Computed values

| compound | case | theory | remark | result |
|---|---|---|---|---|
| H-terminated Si(100)-(2×1) (one H per dimer atom) | etch step (*Si)2(*SiH)SiF + HF(g) → (*Si)(*SiH)SiF2 + *SiH (HF breaking the Si-Si back bond; biaxially strained by +2%), simulation box with 1.23 nm² in-plane area | HSE06-D3(BJ)//r²SCAN+rVV10 | its k-points omit Γ, so the gap may be too wide | theoretical gap of the thin slab with its surface states (before the step) 2.05 eV; highest occupied level of the slab (before the step, relative to vacuum) -5.87 eV; lowest unoccupied level of the slab (before the step, relative to vacuum) -3.83 eV; theoretical gap of the thin slab with its surface states (at the transition state) 2.02 eV; theoretical gap of the thin slab with its surface states (with the products adsorbed) 2.17 eV |
| β-Si3N4(0001) with 6.0 OH and 6.0 NH per nm² | etch step (*N)2(*NH)Si(OH) + HF(g) + HF(g) → (*N)2SiF(OH)···*NH2 + HF(g) (HF adding across the Si-N back bond (to *NH), with a second HF as the proton's relay), 1.50 nm² cell | HSE06-D3(BJ)//r²SCAN+rVV10 | one edge is a state of the slab's back; the surface is metastable, as it has a lower form | theoretical gap of the thin slab with its surface states (before the step) 5.02 eV; highest occupied level of the slab (before the step, relative to vacuum) -7.26 eV; lowest unoccupied level of the slab (before the step, relative to vacuum) -2.24 eV; theoretical gap of the thin slab with its surface states (after the step, with any gaseous product gone) 5.02 eV; highest occupied level of the slab (after the step, with any gaseous product gone, relative to vacuum) -6.86 eV; lowest unoccupied level of the slab (after the step, with any gaseous product gone, relative to vacuum) -1.84 eV |
| SiC (4H polytype, (0001) face, H-covered) | neutral O atom on C's site, simulation box cross-sectional area: 0.98 nm2 | HSE06-D3(BJ)//r²SCAN+rVV10 | includes a rearrangement of the surface; its k-points omit Γ, so the gap may be too wide | theoretical gap of the thin slab with its surface states (with O in the second atomic layer) 1.81 eV; highest occupied level of the slab (with O in the second atomic layer, relative to vacuum) -4.91 eV; lowest unoccupied level of the slab (with O in the second atomic layer, relative to vacuum) -3.10 eV; theoretical gap of the thin slab with its surface states (with O in the fourth atomic layer) 2.08 eV; highest occupied level of the slab (with O in the fourth atomic layer, relative to vacuum) -5.17 eV; lowest unoccupied level of the slab (with O in the fourth atomic layer, relative to vacuum) -3.09 eV |
| OH-terminated SiO2(101) (α-cristobalite, single silanols, 4.9 OH nm⁻²) | etch step (*O)2GeF2 + HCl(g) → (*O)GeClF2 + *OH (HCl breaking the Ge-O back bond; once the site has reacted with 1 HF; Ge in place of the reacting Si atom), simulation box with 1.63 nm² in-plane area | r²SCAN+rVV10 | - | theoretical gap of the thin slab with its surface states (before the step) 6.22 eV; theoretical gap of the thin slab with its surface states (with the products adsorbed) 5.33 eV |
| Cl-covered Si(001)-2×1 | reaction AsH3(g) + Cl* → AsH2* + HCl(g) (exchange with a surface group; the two bonds swap partners) at a surface Ge atom next to Si, 2.36 nm² cell | HSE06-D3(BJ)//r²SCAN+rVV10 | its k-points omit Γ, so the gap may be too wide | theoretical gap of the thin slab with its surface states (before the step) 2.29 eV; highest occupied level of the slab (before the step, relative to vacuum) -6.72 eV; lowest unoccupied level of the slab (before the step, relative to vacuum) -4.42 eV; theoretical gap of the thin slab with its surface states (after the step, with any gaseous product gone) 2.29 eV; highest occupied level of the slab (after the step, with any gaseous product gone, relative to vacuum) -6.58 eV; lowest unoccupied level of the slab (after the step, with any gaseous product gone, relative to vacuum) -4.29 eV |
| a-Si2N2O slab carrying 1.7 NH2, 3.4 OH and 3.4 NH per nm² of surface | etch step (*NH)2(*O)Si(OH) + HF(g) + H2O(g) → (*NH)(*O)SiF(OH) + *NH2 + H2O(g) (HF breaking the Si-N back bond, with H2O as the proton's relay), Si center, neighbors before reaction O (1.62 Å), O (1.66 Å), N (1.70 Å) and N (1.73 Å), scission of the 1.73 Å bond, 1.18 nm² cell | HSE06-D3(BJ)//r²SCAN+rVV10 | one patch of a glass that a learned potential made; one site of one small amorphous model; the surface is metastable, as it has a lower form | theoretical gap of the thin slab with its surface states (before the step) 5.19 eV; highest occupied level of the slab (before the step, relative to vacuum) -6.25 eV; lowest unoccupied level of the slab (before the step, relative to vacuum) -1.06 eV |
| Ge(111), with one H on each top Ge atom | etch step (*Ge)SiHF2 + HF(g) → *GeH + SiHF3(g) (HF breaking the last Si-Ge back bond), 1.25 nm² cell | HSE06-D3(BJ)//r²SCAN+rVV10 | its k-points omit Γ, so the gap may be too wide | theoretical gap of the thin slab with its surface states (before the step) 1.82 eV; highest occupied level of the slab (before the step, relative to vacuum) -5.07 eV; lowest unoccupied level of the slab (before the step, relative to vacuum) -3.26 eV; theoretical gap of the thin slab with its surface states (at the transition state) 1.83 eV; theoretical gap of the thin slab with its surface states (after the step, with any gaseous product gone) 1.82 eV; highest occupied level of the slab (after the step, with any gaseous product gone, relative to vacuum) -4.87 eV |
| monolayer h-BN | etch step F2(g) → F (near the surface, with no covalent bond to it) + F (on 1 B) (F2 breaking its F-F bond), simulation box with 1.35 nm² in-plane area | HSE06-D3(BJ)//r²SCAN+rVV10 | - | theoretical gap of the thin slab with its surface states (before the step) 6.08 eV; highest occupied level of the slab (before the step, relative to vacuum) -7.01 eV; lowest unoccupied level of the slab (before the step, relative to vacuum) -0.93 eV; theoretical gap of the thin slab with its surface states (at the transition state) 1.78 eV |
| hydrogen-covered GaP(001)-(2×2) surface | reaction As4(g) → As4* (adsorption of a growth species), one H on each dimer, 1.18 nm² cell | r²SCAN+rVV10 | its k-points omit Γ, so the gap may be too wide | theoretical gap of the thin slab with its surface states (before adsorption) 1.89 eV; theoretical gap of the thin slab with its surface states (with the molecule adsorbed) 1.87 eV |
| OH-terminated 4H-SiC(0001) (one OH per surface Si atom) | etch step (*C)3Si(OH) + HCl(g) → (*C)2SiCl(OH) + *CH (HCl breaking the Si-C back bond), simulation box with 0.98 nm² in-plane area | HSE06-D3(BJ)//r²SCAN+rVV10 | on the hexagonally stacked one of this polytype's two terraces | theoretical gap of the thin slab with its surface states (before the step) 3.38 eV; highest occupied level of the slab (before the step, relative to vacuum) -6.29 eV; lowest unoccupied level of the slab (before the step, relative to vacuum) -2.91 eV; theoretical gap of the thin slab with its surface states (with the products adsorbed) 3.33 eV |
| F/H-terminated AlN(10-10) (one F per surface Al, one H per surface N) | etch step *AlF + HF(g) → *AlF-F + H (on 1 N) (HF splitting its H-F bond), simulation box with 0.93 nm² in-plane area | HSE06-D3(BJ)//r²SCAN+rVV10 | - | theoretical gap of the thin slab with its surface states (before the step) 6.05 eV; highest occupied level of the slab (before the step, relative to vacuum) -9.18 eV; lowest unoccupied level of the slab (before the step, relative to vacuum) -3.14 eV; theoretical gap of the thin slab with its surface states (with the products adsorbed) 6.04 eV |
| hydroxylated monoclinic ZrO2(-111), with 4.5 bridging OH per nm² | reaction O-H* + InMe3 → O-InMe2* + CH4 (first ligand exchange), simulation box cross-sectional area: 1.33 nm2 | HSE06-D3(BJ)//r²SCAN+rVV10 | - | theoretical gap of the thin slab with its surface states (before the step) 5.54 eV; highest occupied level of the slab (before the step, relative to vacuum) -7.23 eV; lowest unoccupied level of the slab (before the step, relative to vacuum) -1.68 eV; theoretical gap of the thin slab with its surface states (at the transition state) 4.97 eV; theoretical gap of the thin slab with its surface states (after the step, with any gaseous product gone) 5.11 eV; highest occupied level of the slab (after the step, with any gaseous product gone, relative to vacuum) -6.73 eV |